Calculated properties

## Pd5CdP in P4/mmm, r2SCAN structure
HSE06 + Boltzmann transport with a constant mean free path results
remark: the same calculation in r2SCAN missed its lab check; the mean Hall coefficient's sign depends on the scattering that is assumed
ordinary weak-field Hall coefficient at 295 K (negative if electron-like) (field along a): 3.88 ×10⁻¹⁰ m³/C
ordinary weak-field Hall coefficient at 295 K (negative if electron-like) (field along c): -0.365 ×10⁻¹⁰ m³/C
ordinary weak-field Hall coefficient at 295 K (negative if electron-like) (averaged over directions): 2.47 ×10⁻¹⁰ m³/C

## ScAu4 in I4/m, r2SCAN structure
r²SCAN + Boltzmann transport with a constant relaxation time results
remark: this method missed its lab check on Hall coefficients for a constant mean free path; a component's sign depends on the scattering that is assumed
ordinary weak-field Hall coefficient at 295 K (negative if electron-like) (field along a): 2.09 ×10⁻¹⁰ m³/C
ordinary weak-field Hall coefficient at 295 K (negative if electron-like) (field along c): -0.959 ×10⁻¹⁰ m³/C
ordinary weak-field Hall coefficient at 295 K (negative if electron-like) (averaged over directions): 1.07 ×10⁻¹⁰ m³/C

## Nb3Be2 in P4/mbm, r2SCAN structure
HSE06 + Boltzmann transport with a constant relaxation time results
remark: the same calculation in r2SCAN missed its lab check on Hall coefficients for a constant mean free path
ordinary weak-field Hall coefficient at 295 K (negative if electron-like) (field along a): 1.07 ×10⁻¹⁰ m³/C
ordinary weak-field Hall coefficient at 295 K (negative if electron-like) (field along c): 2.10 ×10⁻¹⁰ m³/C
ordinary weak-field Hall coefficient at 295 K (negative if electron-like) (averaged over directions): 1.41 ×10⁻¹⁰ m³/C

## PtBi2 in P31m, r2SCAN structure
HSE06 + Boltzmann transport with a constant relaxation time results
remark: the same calculation in r2SCAN missed its lab check on Hall coefficients for a constant mean free path; without dispersion, so weakly bound layers or chains may lie too far apart
ordinary weak-field Hall coefficient at 295 K (negative if electron-like) (field along a): 2.51 ×10⁻¹⁰ m³/C
ordinary weak-field Hall coefficient at 295 K (negative if electron-like) (field along c): 6.49 ×10⁻¹⁰ m³/C
ordinary weak-field Hall coefficient at 295 K (negative if electron-like) (averaged over directions): 3.83 ×10⁻¹⁰ m³/C

## CsCl-type CaHg, r2SCAN structure
r²SCAN+SOC + Boltzmann transport with a constant relaxation time results
remark: the same calculation in r2SCAN missed its lab check on Hall coefficients for a constant mean free path; the mean Hall coefficient's sign depends on the scattering that is assumed
ordinary weak-field Hall coefficient at 295 K (negative if electron-like): 0.031 ×10⁻¹⁰ m³/C

## La4As3 in I-43d, r2SCAN structure
r²SCAN+SOC + Boltzmann transport with a constant mean free path results
remark: the same calculation in r2SCAN missed its lab check; without dispersion, so weakly bound layers or chains may lie too far apart; the mean Hall coefficient's sign depends on the scattering that is assumed
ordinary weak-field Hall coefficient at 295 K (negative if electron-like): -1.09 ×10⁻¹⁰ m³/C

## Ta3S2 in Aem2, r2SCAN structure, axes c < a < b
r²SCAN + Boltzmann transport with a constant relaxation time results
remark: this method missed its lab check on Hall coefficients for a constant mean free path; its Fermi surface is small, so slight doping could change this greatly; so anisotropic that a polycrystal's value can lie far from the mean
ordinary weak-field Hall coefficient at 295 K (negative if electron-like) (field along a): 181 ×10⁻¹⁰ m³/C
ordinary weak-field Hall coefficient at 295 K (negative if electron-like) (field along b): -55.4 ×10⁻¹⁰ m³/C
ordinary weak-field Hall coefficient at 295 K (negative if electron-like) (field along c): -115 ×10⁻¹⁰ m³/C
ordinary weak-field Hall coefficient at 295 K (negative if electron-like) (averaged over directions): 3.62 ×10⁻¹⁰ m³/C

## AgAuCd2 in Fm-3m, r2SCAN structure
r²SCAN+SOC + Boltzmann transport with a constant relaxation time results
remark: the same calculation in r2SCAN missed its lab check on Hall coefficients for a constant mean free path; the lattice has imaginary phonons at 295 K in one or more functionals
ordinary weak-field Hall coefficient at 295 K (negative if electron-like): 0.341 ×10⁻¹⁰ m³/C

## B19 MoRh, r2SCAN structure, axes b < a < c
LAK + Boltzmann transport with a constant mean free path results
remark: the same calculation in r2SCAN missed its lab check; the lattice has imaginary phonons at 295 K in one or more functionals
ordinary weak-field Hall coefficient at 295 K (negative if electron-like) (field along a): 1.75 ×10⁻¹⁰ m³/C
ordinary weak-field Hall coefficient at 295 K (negative if electron-like) (field along b): 1.70 ×10⁻¹⁰ m³/C
ordinary weak-field Hall coefficient at 295 K (negative if electron-like) (field along c): 0.581 ×10⁻¹⁰ m³/C
ordinary weak-field Hall coefficient at 295 K (negative if electron-like) (averaged over directions): 1.34 ×10⁻¹⁰ m³/C

## ScRh3C in Pm-3m
r²SCAN + Boltzmann transport with electron-phonon scattering results
remark: this method missed its lab check on Hall coefficients for a constant mean free path; its Fermi surface is small, so slight doping could change this greatly
ordinary weak-field Hall coefficient at 295 K (negative if electron-like): 225 ×10⁻¹⁰ m³/C
phonon-limited Hall mobility at 295 K: 270 cm²/(V s)

## YNiGe2 in Cmcm, r2SCAN structure, axes a < c < b
PBEsol + Boltzmann transport with a constant mean free path results
remark: the same calculation in r2SCAN missed its lab check; a component's sign depends on the scattering that is assumed
ordinary weak-field Hall coefficient at 295 K (negative if electron-like) (field along a): 5.26 ×10⁻¹⁰ m³/C
ordinary weak-field Hall coefficient at 295 K (negative if electron-like) (field along b): 2.00 ×10⁻¹⁰ m³/C
ordinary weak-field Hall coefficient at 295 K (negative if electron-like) (field along c): 0.180 ×10⁻¹⁰ m³/C
ordinary weak-field Hall coefficient at 295 K (negative if electron-like) (averaged over directions): 2.48 ×10⁻¹⁰ m³/C

## Pd13Ga5 in C2/m, r2SCAN structure, axes b < c < a
r²SCAN + Boltzmann transport with a constant mean free path results
remark: this method missed its lab check
ordinary weak-field Hall coefficient at 295 K (negative if electron-like) (averaged over directions): -2.20 ×10⁻¹⁰ m³/C

## IrIn2 in Fddd, r2SCAN structure, axes a < b < c
r²SCAN+SOC + Boltzmann transport with a constant relaxation time results
remark: the same calculation in r2SCAN missed its lab check on Hall coefficients for a constant mean free path
ordinary weak-field Hall coefficient at 295 K (negative if electron-like) (field along a): 0.772 ×10⁻¹⁰ m³/C
ordinary weak-field Hall coefficient at 295 K (negative if electron-like) (field along b): 5.11 ×10⁻¹⁰ m³/C
ordinary weak-field Hall coefficient at 295 K (negative if electron-like) (field along c): 1.48 ×10⁻¹⁰ m³/C
ordinary weak-field Hall coefficient at 295 K (negative if electron-like) (averaged over directions): 2.46 ×10⁻¹⁰ m³/C

## pyrite-type RhSe2 in Pa-3, r2SCAN structure
PBEsol + Boltzmann transport with a constant relaxation time results
remark: the same calculation in r2SCAN missed its lab check on Hall coefficients for a constant mean free path
ordinary weak-field Hall coefficient at 295 K (negative if electron-like): -2.27 ×10⁻¹⁰ m³/C

## IrSn2 in Fm-3m, r2SCAN structure
r²SCAN + Boltzmann transport with a constant relaxation time results
remark: this method missed its lab check on Hall coefficients for a constant mean free path
ordinary weak-field Hall coefficient at 295 K (negative if electron-like): 2.73 ×10⁻¹⁰ m³/C

## L10 TiGa, r2SCAN structure
PBEsol + Boltzmann transport with a constant mean free path results
remark: the same calculation in r2SCAN missed its lab check
ordinary weak-field Hall coefficient at 295 K (negative if electron-like) (field along a): -0.009 ×10⁻¹⁰ m³/C
ordinary weak-field Hall coefficient at 295 K (negative if electron-like) (field along c): -0.281 ×10⁻¹⁰ m³/C
ordinary weak-field Hall coefficient at 295 K (negative if electron-like) (averaged over directions): -0.100 ×10⁻¹⁰ m³/C

## Nb3Rh in Pm-3n, r2SCAN structure
HSE06 + Boltzmann transport with a constant relaxation time results
remark: the same calculation in r2SCAN missed its lab check on Hall coefficients for a constant mean free path
ordinary weak-field Hall coefficient at 295 K (negative if electron-like): 0.387 ×10⁻¹⁰ m³/C

## rutile-type OsO2, r2SCAN structure
HSE06 + Boltzmann transport with a constant relaxation time results
remark: the same calculation in r2SCAN missed its lab check on Hall coefficients for a constant mean free path; a component's sign depends on the scattering that is assumed
ordinary weak-field Hall coefficient at 295 K (negative if electron-like) (field along a): 4.68 ×10⁻¹⁰ m³/C
ordinary weak-field Hall coefficient at 295 K (negative if electron-like) (field along c): -2.62 ×10⁻¹⁰ m³/C
ordinary weak-field Hall coefficient at 295 K (negative if electron-like) (averaged over directions): 2.25 ×10⁻¹⁰ m³/C

## LiTl in Pm-3m
PBEsol + Boltzmann transport with electron-phonon scattering results
remark: the same calculation in r2SCAN missed its lab check on Hall coefficients for a constant mean free path; may not be converged; the phonons aren't converged
ordinary weak-field Hall coefficient at 295 K (negative if electron-like): -0.061 ×10⁻¹⁰ m³/C
phonon-limited Hall mobility at 295 K: 0.58 cm²/(V s)

## LiRh2Ge in Fm-3m, r2SCAN structure
PBEsol + Boltzmann transport with a constant mean free path results
remark: the same calculation in r2SCAN missed its lab check
ordinary weak-field Hall coefficient at 295 K (negative if electron-like): 3.00 ×10⁻¹⁰ m³/C

## Ca3AuN in Pm-3m, r2SCAN structure
HSE06 + Boltzmann transport with a constant relaxation time results
remark: the same calculation in r2SCAN missed its lab check on Hall coefficients for a constant mean free path; the mean Hall coefficient's sign depends on the scattering that is assumed
ordinary weak-field Hall coefficient at 295 K (negative if electron-like): 0.698 ×10⁻¹⁰ m³/C

## Zr5CuSn3 in P63/mcm, r2SCAN structure
PBEsol + Boltzmann transport with a constant relaxation time results
remark: the same calculation in r2SCAN missed its lab check on Hall coefficients for a constant mean free path; a component's sign depends on the scattering that is assumed; may not be converged; so anisotropic that a polycrystal's value can lie far from the mean
ordinary weak-field Hall coefficient at 295 K (negative if electron-like) (field along a): -1.18 ×10⁻¹⁰ m³/C
ordinary weak-field Hall coefficient at 295 K (negative if electron-like) (field along c): 2.61 ×10⁻¹⁰ m³/C
ordinary weak-field Hall coefficient at 295 K (negative if electron-like) (averaged over directions): 0.083 ×10⁻¹⁰ m³/C

## MgZn2-type ZrRe2, r2SCAN structure
r²SCAN+SOC + Boltzmann transport with a constant mean free path results
remark: the same calculation in r2SCAN missed its lab check
ordinary weak-field Hall coefficient at 295 K (negative if electron-like) (field along a): -1.56 ×10⁻¹⁰ m³/C
ordinary weak-field Hall coefficient at 295 K (negative if electron-like) (field along c): 1.71 ×10⁻¹⁰ m³/C
ordinary weak-field Hall coefficient at 295 K (negative if electron-like) (averaged over directions): -0.470 ×10⁻¹⁰ m³/C

## hexagonal YPdAl, r2SCAN structure
r²SCAN+SOC + Boltzmann transport with a constant relaxation time results
remark: the same calculation in r2SCAN missed its lab check on Hall coefficients for a constant mean free path; may not be converged; so anisotropic that a polycrystal's value can lie far from the mean
ordinary weak-field Hall coefficient at 295 K (negative if electron-like) (field along a): 2.27 ×10⁻¹⁰ m³/C
ordinary weak-field Hall coefficient at 295 K (negative if electron-like) (field along c): 0.625 ×10⁻¹⁰ m³/C
ordinary weak-field Hall coefficient at 295 K (negative if electron-like) (averaged over directions): 1.72 ×10⁻¹⁰ m³/C

## Pd3TlH in Pm-3m, r2SCAN structure
r²SCAN+SOC + Boltzmann transport with a constant relaxation time results
remark: the same calculation in r2SCAN missed its lab check on Hall coefficients for a constant mean free path; the mean Hall coefficient's sign depends on the scattering that is assumed
ordinary weak-field Hall coefficient at 295 K (negative if electron-like): -6.75 ×10⁻¹⁰ m³/C

## Pt5CdAs in P4/mmm, r2SCAN structure
HSE06 + Boltzmann transport with a constant mean free path results
remark: the same calculation in r2SCAN missed its lab check
ordinary weak-field Hall coefficient at 295 K (negative if electron-like) (field along a): 5.21 ×10⁻¹⁰ m³/C
ordinary weak-field Hall coefficient at 295 K (negative if electron-like) (field along c): 3.80 ×10⁻¹⁰ m³/C
ordinary weak-field Hall coefficient at 295 K (negative if electron-like) (averaged over directions): 4.74 ×10⁻¹⁰ m³/C

## Hf2Ga3 in Fdd2, r2SCAN structure, axes c < a < b
PBEsol + Boltzmann transport with a constant relaxation time results
remark: the same calculation in r2SCAN missed its lab check on Hall coefficients for a constant mean free path
ordinary weak-field Hall coefficient at 295 K (negative if electron-like) (field along a): 2.69 ×10⁻¹⁰ m³/C
ordinary weak-field Hall coefficient at 295 K (negative if electron-like) (field along b): 0.564 ×10⁻¹⁰ m³/C
ordinary weak-field Hall coefficient at 295 K (negative if electron-like) (field along c): 6.33 ×10⁻¹⁰ m³/C
ordinary weak-field Hall coefficient at 295 K (negative if electron-like) (averaged over directions): 3.20 ×10⁻¹⁰ m³/C

## B2 PdCu, r2SCAN structure
r²SCAN + Boltzmann transport with a constant relaxation time results
remark: this method missed its lab check on Hall coefficients for a constant mean free path; the mean Hall coefficient's sign depends on the scattering that is assumed
ordinary weak-field Hall coefficient at 295 K (negative if electron-like): -0.964 ×10⁻¹⁰ m³/C

## V3CP in Cmcm, r2SCAN structure, axes a < c < b
HSE06 + Boltzmann transport with a constant relaxation time results
remark: the same calculation in r2SCAN missed its lab check on Hall coefficients for a constant mean free path; so anisotropic that a polycrystal's value can lie far from the mean
ordinary weak-field Hall coefficient at 295 K (negative if electron-like) (field along a): -4.52 ×10⁻¹⁰ m³/C
ordinary weak-field Hall coefficient at 295 K (negative if electron-like) (field along b): -1.72 ×10⁻¹⁰ m³/C
ordinary weak-field Hall coefficient at 295 K (negative if electron-like) (field along c): -1.60 ×10⁻¹⁰ m³/C
ordinary weak-field Hall coefficient at 295 K (negative if electron-like) (averaged over directions): -2.61 ×10⁻¹⁰ m³/C

## LuAuIn in P-62m, r2SCAN structure
r²SCAN+SOC + Boltzmann transport with a constant relaxation time results
remark: the same calculation in r2SCAN missed its lab check on Hall coefficients for a constant mean free path; so anisotropic that a polycrystal's value can lie far from the mean
ordinary weak-field Hall coefficient at 295 K (negative if electron-like) (field along a): 1.50 ×10⁻¹⁰ m³/C
ordinary weak-field Hall coefficient at 295 K (negative if electron-like) (field along c): 52.1 ×10⁻¹⁰ m³/C
ordinary weak-field Hall coefficient at 295 K (negative if electron-like) (averaged over directions): 18.4 ×10⁻¹⁰ m³/C

## In5Bi3 in I4/mcm, r2SCAN structure
HSE06 + Boltzmann transport with a constant relaxation time results
remark: the same calculation in r2SCAN missed its lab check on Hall coefficients for a constant mean free path; without dispersion, so weakly bound layers or chains may lie too far apart; a component's sign depends on the scattering that is assumed; may not be converged
ordinary weak-field Hall coefficient at 295 K (negative if electron-like) (field along a): -4.70 ×10⁻¹⁰ m³/C
ordinary weak-field Hall coefficient at 295 K (negative if electron-like) (field along c): -0.152 ×10⁻¹⁰ m³/C
ordinary weak-field Hall coefficient at 295 K (negative if electron-like) (averaged over directions): -3.19 ×10⁻¹⁰ m³/C

## BaNi2Ge2 in I4/mmm, r2SCAN structure
HSE06 + Boltzmann transport with a constant mean free path results
remark: the same calculation in r2SCAN missed its lab check; so anisotropic that a polycrystal's value can lie far from the mean
ordinary weak-field Hall coefficient at 295 K (negative if electron-like) (field along a): 1.80 ×10⁻¹⁰ m³/C
ordinary weak-field Hall coefficient at 295 K (negative if electron-like) (field along c): 0.118 ×10⁻¹⁰ m³/C
ordinary weak-field Hall coefficient at 295 K (negative if electron-like) (averaged over directions): 1.24 ×10⁻¹⁰ m³/C